First-principles data

According to r²SCAN+rVV10, rock-salt AgI has an energy of formation of -0.26 eV/atom. In the lab, AgI (phase not stated) shows a formation enthalpy of -62.38 kJ/mol (298 K).
At the r²SCAN+U+rVV10 level, (H3O)Fe2O(AsF6)4F in Pmn2_1, no. 31 shows an energy of formation of -2.16 eV/atom.
At the HSE06 hybrid DFT level, Ti2VO6 in P4_2/mnm, no. 136 shows a largest atomic moment of 0.80 μB, a magnetisation of 0.00 T and a lead of parallel spins over the best other order of -2 meV per magnetic atom.
According to r²SCAN+U, NbV2O6 in P2_12_12, no. 18 has a largest atomic moment of 1.47 μB, a magnetisation of 0.36 T and a lead of parallel spins over the best other order of 3 meV per magnetic atom.
According to r²SCAN+rVV10, ordered LaSb0.75As0.25 in Pm-3m, no. 221 has a bulk modulus of 60 GPa.
At the r2SCAN meta-GGA level, KSrGeNbO6 in P6_3/mmc, no. 194 shows a calculated band gap of 2.41 eV.
At the r²SCAN+rVV10 level, NiAu4S3 in C2, no. 5 shows an energy of formation of -0.04 eV/atom.
At the r2SCAN meta-GGA level, W2RuSi3 in P3, no. 143 shows a volume of 13.9 Å³/atom.
At the HSE06 hybrid DFT level, KRuO3 in R-3, no. 148 shows a calculated band gap of 2.20 eV.
According to r2SCAN meta-GGA, the (110) surface of MnAl3 in I4/mmm has a work function of 4.35 eV.
According to r²SCAN+rVV10, SiSe in P4_2/ncm, no. 138 has a volume of 26.6 Å³/atom.
According to r²SCAN+rVV10, SrAu4S3 in R-3c, no. 167 has a density of 9.11 g/cm³, an energy above competing phases of 39 meV/atom, a cohesive energy of 3.93 eV/atom and a states at Fermi level of 0.18 per eV per atom.
According to r²SCAN+U, LiMnRhO4 in P4122 has a net moment of 0.00 μB/atom.
According to r²SCAN+rVV10, wurtzite-derived orthorhombic ZnSnN2 in Pna2_1, no. 33 has a bulk modulus of 155 GPa.
At the HSE06 hybrid DFT level, Be2Al2O5 in C2/c, no. 15 shows a calculated least direct gap of 8.27 eV.
At the PBEsol+DMFT at 600 K with a fixed double counting, paramagnetic level, Fe3CoAl6 in P4/mmm, no. 123 (double counting: fixed, bands: pbesol, kelvin: 600) shows a paramagnet's gap by DMFT of 0.0 eV, a mass enhancement by DMFT of 1.92, an electronic heat capacity coefficient γ by DMFT, per formula unit of 35.0 mJ/(mol K²), a paramagnet's largest lasting local moment along one axis by DMFT of 1.15 μB and a largest instantaneous local moment along one axis by DMFT of 1.96 μB.